| Crystal | Space group | Case | Theory | Remark | Result |
|---|---|---|---|---|---|
| Th2N2S | P-3m1 | electrons | HSE06 + spin-orbit coupling | - | peak thermoelectric power factor per relaxation time at 300 K 6.0 ×10¹⁰ W/(m K² s); peak thermoelectric power factor per relaxation time at 600 K 20 ×10¹⁰ W/(m K² s); peak thermoelectric power factor per relaxation time at 900 K 37 ×10¹⁰ W/(m K² s) |
| ZrTiO4 | P2/c | holes | r²SCAN + spin-orbit coupling | - | peak thermoelectric power factor per relaxation time at 300 K 15 ×10¹⁰ W/(m K² s); peak thermoelectric power factor per relaxation time at 600 K 41 ×10¹⁰ W/(m K² s); peak thermoelectric power factor per relaxation time at 900 K 55 ×10¹⁰ W/(m K² s) |
| Sr$_{2}$AuSb | Fm$\bar{3}$m, No. 225 | electron carriers | HSE06 + spin-orbit coupling | - | max. power factor/τ (Seebeck magnitude ≥ 100 μV/K, T = 300 K) 39 ×10¹⁰ W/(m K² s) |
| antifluorite Li$_{2}$Te | - | electron carriers | HSE06 + spin-orbit coupling | - | peak thermoelectric power factor per relaxation time at 300 K 7.9 ×10¹⁰ W/(m K² s); peak thermoelectric power factor per relaxation time at 600 K 22 ×10¹⁰ W/(m K² s); peak thermoelectric power factor per relaxation time at 900 K 39 ×10¹⁰ W/(m K² s) |
| Ba$_{5}$SrTe$_{6}$ | C2/m, No. 12 | hole-type charge carriers | r²SCAN + spin-orbit coupling | - | max. power factor/τ (Seebeck magnitude ≥ 100 μV/K, T = 600 K) 20 ×10¹⁰ W/(m K² s) |
| Zn$_{2}$InAsO$_{6}$ | C2/c, No. 15 | electron carriers | HSE06 + spin-orbit coupling | - | peak thermoelectric power factor per relaxation time at 300 K 2.1 ×10¹⁰ W/(m K² s); peak thermoelectric power factor per relaxation time at 600 K 5.8 ×10¹⁰ W/(m K² s); peak thermoelectric power factor per relaxation time at 900 K 11 ×10¹⁰ W/(m K² s) |
| ordered Hg$_{0.5}$Cd$_{0.5}$S | Pmn2$_{1}$, No. 31 | electron carriers | r²SCAN + spin-orbit coupling | The undoped crystal's own electrons and holes change the coefficient by 10 μV/K or more up to 10¹⁸ per cm³ at 900 K, and the second set's often at heavier doping and lower temperature too. Those values hang on the gap, and on giving electrons and holes the same relaxation time. r2SCAN usually makes a gap too narrow. HSE06 gives these bands a gap of 1.25 eV | peak thermoelectric power factor per relaxation time at 300 K 1.1 ×10¹⁰ W/(m K² s); peak thermoelectric power factor per relaxation time at 600 K 3.2 ×10¹⁰ W/(m K² s); peak thermoelectric power factor per relaxation time at 900 K 5.8 ×10¹⁰ W/(m K² s) |
| A-type Y2O3 | P-3m1 | electrons | r²SCAN + spin-orbit coupling | - | max. power factor/τ (Seebeck magnitude ≥ 100 μV/K, T = 600 K) 22 ×10¹⁰ W/(m K² s) |
| AgAuP$_{3}$ | C2/m, No. 12 | hole-type charge carriers | r²SCAN + spin-orbit coupling | The undoped crystal's own electrons and holes change the coefficient by 10 μV/K or more up to 10¹⁸ per cm³ at 300 K, up to 10¹⁹ at 600 K and up to 10²⁰ at 900 K, and the second set's often at heavier doping and lower temperature too. Those values, of which some even have their sign reversed, hang on the gap, and on giving electrons and holes the same relaxation time. r2SCAN usually makes a gap too narrow. HSE06 gives these bands a gap of 0.56 eV | peak thermoelectric power factor per relaxation time at 300 K 3.2 ×10¹⁰ W/(m K² s); peak thermoelectric power factor per relaxation time at 600 K 11 ×10¹⁰ W/(m K² s); peak thermoelectric power factor per relaxation time at 900 K 23 ×10¹⁰ W/(m K² s) |
| PbIF | P4/nmm | electrons | r²SCAN + spin-orbit coupling | - | peak thermoelectric power factor per relaxation time at 300 K 8.3 ×10¹⁰ W/(m K² s); peak thermoelectric power factor per relaxation time at 600 K 23 ×10¹⁰ W/(m K² s); peak thermoelectric power factor per relaxation time at 900 K 36 ×10¹⁰ W/(m K² s) |
| CaInBr3 | Cmcm | holes | r²SCAN + spin-orbit coupling | - | peak thermoelectric power factor per relaxation time at 300 K 5.0 ×10¹⁰ W/(m K² s); peak thermoelectric power factor per relaxation time at 600 K 12 ×10¹⁰ W/(m K² s); peak thermoelectric power factor per relaxation time at 900 K 17 ×10¹⁰ W/(m K² s) |
| Ba$_{2}$CaMoO$_{6}$ | Fm$\bar{3}$m, No. 225 | electron carriers | r²SCAN + spin-orbit coupling | - | peak thermoelectric power factor per relaxation time at 300 K 15 ×10¹⁰ W/(m K² s); peak thermoelectric power factor per relaxation time at 600 K 39 ×10¹⁰ W/(m K² s); peak thermoelectric power factor per relaxation time at 900 K 57 ×10¹⁰ W/(m K² s) |